DFT results

HSE06 hybrid DFT gives NbNS (#11) a computed least direct gap of 1.08 eV.
r2SCAN+rVV10 gives ZnLiNaCl4 (#7) a largest coupling of a longitudinal thickness vibration of 26.6 %, a largest longitudinal piezoelectric stress coefficient of 0.51 C/m², a largest transverse coefficient e31,f of a clamped film of 0.61 C/m², a largest harvesting figure e31,f²/ε of 6.2 GPa and a largest coupling of a shear thickness vibration of 49.3 %.